Calculated properties

| Compound | Symmetry | System | Theory | Remark | Result | experimental value |
|---|---|---|---|---|---|---|
| K4MnPd3F12 | P-1 | - | HSE | - | V/N 15.4 A^3/atom | - |
| orthorhombic ReNbTaB | No. 38 | - | r²SCAN | - | formation energy per atom -0.63 eV per atom | - |
| Rb2NaInF6 | Fm-3m | - | r²SCAN | - | formation energy per atom -3.02 eV per atom | - |
| Ba2Mn3CoAs4 | C2/m | - | r²SCAN | - | crystallographic density D_x 5.83 g/cm³; decomposition energy ΔE_d (compound minus competing phases) 37 meV atom⁻¹; cohesive energy 3.86 eV per atom; electronic DOS g(E_F) 0.06 per eV per atom | - |
| Ag2PdBr6 | P-31m | - | HSE | - | theoretical minimum direct band gap 0.95 eV | - |
| cubic CoS | No. 216 | - | r2SCAN linear response, mean field | - | mean-field Néel temperature T_N from linear-response theory 235 K | - |
| full-Heusler BiPd₂Y | - | compare: mixture | GGA-PBEsol | - | PBEsol equilibrium volume 19.93 A^3/atom; PBEsol formation energy -0.759 eV per atom | - |
| cubic Ca₂SrLi | No. 216 | - | GGA-PBE | - | V/N 40.9 A^3/atom | - |
| Sr2FeInO5 | Ima2 | - | r2SCAN+U | - | formation energy per atom -2.41 eV per atom | - |
| delta-ZrH₂ | No. 225 | - | GGA-PBE | - | formation energy per atom -0.56 eV per atom | ZrH2 (I4/mmm): formation enthalpy = -39 kcal/mol (298 K) |
| tetragonal Ta₃Ti₂Ba₂O₉ | No. 123 | - | r²SCAN | the magnetic order is undecided | net spin moment 0.02 Bohr magnetons per atom | - |
| MgFeF6 | C2/c | - | r2SCAN+U | - | Li insertion capacity 133 mAh/g; mean potential for lithium intercalation 6.62 V | - |
| orthorhombic CoPSe | No. 31 | - | GGA-PBEsol | - | crystallographic density D_x 6.47 g/cm³; electronic DOS g(E_F) 0.22 per eV per atom | CoPSe (pyrite type, high-pressure modification, Pa-3): density = 6.29 g/cm³ (298 K, X-ray density) |
| monoclinic Sn₂NiKO₆ | No. 12 | - | r²SCAN | the magnetic order is undecided | largest atom-resolved magnetic moment 1.63 Bohr magnetons; volume magnetization μ_0M 0.07 T; energetic preference for ferromagnetism over the lowest-lying alternative ordering 0.0 meV per magnetic atom | - |
| Bi2MoO6 | Cmce | - | HSE | - | theoretical electronic band gap 0.98 eV | Bi2MoO6 (γ, Pca21): optical gap = 2.7 eV |
| cubic RhCaSi | No. 198 | - | r²SCAN | - | crystallographic density D_x 4.54 g/cm³; cohesive energy 4.85 eV per atom; electronic DOS g(E_F) 0.77 per eV per atom | - |
| defect chalcopyrite Ga₂HgTe₄ | - | - | r²SCAN | - | crystallographic density D_x 6.17 g/cm³; decomposition energy ΔE_d (compound minus competing phases) -22 meV atom⁻¹; cohesive energy 2.55 eV per atom | density = 6.481 g/cm³ (tetragonal defect chalcopyrite type, X-ray density) |
| rhombohedral GdCl₃ | No. 167 | - | r²SCAN | - | formation energy per atom -2.57 eV per atom | GdCl3 (P63/m): formation enthalpy = -245.5 kcal/mol (298 K) |
| Li4MoTc2O12 | Pnma | - | r²SCAN | - | formation energy per atom -1.98 eV per atom | - |
| monoclinic Mg₃Tm | No. 12 | - | GGA-PBE | 4f moments left out | net spin moment 0.00 Bohr magnetons per atom | - |
| NaZn4As3 | R-3m | - | r2SCAN+rVV10 | - | crystallographic density D_x 5.33 g/cm³; decomposition energy ΔE_d (compound minus competing phases) -15 meV atom⁻¹; cohesive energy 2.47 eV per atom | - |
| Ca2Fe2O5 | C2/c | - | r2SCAN+U | - | largest atom-resolved magnetic moment 3.74 Bohr magnetons; volume magnetization μ_0M 0.00 T; energetic preference for ferromagnetism over the lowest-lying alternative ordering -295.9 meV per magnetic atom | Ca2Fe2O5 (Pnma): ordered moment = 4.5 μB (for Fe, 4.2 K) |
| orthorhombic LuCs₃Sb₂ | No. 72 | - | r²SCAN | - | crystallographic density D_x 4.53 g/cm³; cohesive energy 2.71 eV per atom | - |
| orthorhombic CrFeO₄ | No. 65 | - | r2SCAN+U | - | crystallographic density D_x 4.86 g/cm³; electronic DOS g(E_F) 0.068 per eV per atom | - |